crystal & system & functional & remark & result \\
\hline
Cl-covered GaN(0001), θ = 0.75 per top Ga atom & one impact of a neutral 35 eV Ar atom, 0° incidence, targeted 0.1 Å from the highest atom, which is Cl, passing 0.13 Å from Cl 2.1 Å over the top and 0.40 Å from Ga level with the top, 0 K slab, z positive into the surface from the host's highest atom & r²SCAN molecular dynamics & one trajectory, not a mean & depth of the projectile at t = 51.2 fs -3.49 Å; depth of the projectile at t = 70.5 fs -3.99 Å; depth of the projectile at t = 91.2 fs -4.55 Å; depth of the projectile at t = 110.8 fs -5.10 Å; depth of the projectile at t = 130.5 fs -5.65 Å \\
hydroxylated monoclinic HfO2(-111), with 2.3 terminal OH and 2.3 bridging OH per nm² & one impact of a neutral 50 eV Ar atom, incident along the normal, aimed at a point 0.1 Å from the highest Hf atom, on a line that passes 1.78 Å from O 0.7 Å below the top and 0.10 Å from Hf 1.7 Å below the top, slab at 0 K, depths below the host's highest atom, negative above it & r²SCAN molecular dynamics & the pseudopotentials make the closest collision's repulsion too high; one trajectory, not a mean & depth of the projectile at t = 26.7 fs 0.27 Å; depth of the projectile at t = 34.1 fs -0.42 Å; depth of the projectile at t = 40.5 fs -1.06 Å; depth of the projectile at t = 46.9 fs -1.70 Å \\
Cl-exchanged α-quartz SiO₂(0001) (9.7 geminal silanols per nm², 9.7 OH→Cl exchanges per nm²) & one impact of a neutral 25 eV Ar atom, 0° incidence (along the normal), aimed 0.1 Å from the top Si atom, passing an Cl 1.5 Å above the top at 1.31 Å and an Si at the top at 0.10 Å, slab temperature 0 K, depths from the uppermost host atom, positive into the slab & r²SCAN molecular dynamics & one trajectory, not a mean & depth of the projectile at t = 36.6 fs -1.79 Å; depth of the projectile at t = 50.6 fs -1.49 Å; depth of the projectile at t = 65.7 fs -1.58 Å; depth of the projectile at t = 83.2 fs -1.97 Å; depth of the projectile at t = 101.2 fs -2.53 Å \\